Q: What does r2SCAN0 give for lithium tetrafluoroberyllate (Li2BeF4) (space group Pnma)?
A: The calculated bandgap is 12.40 eV.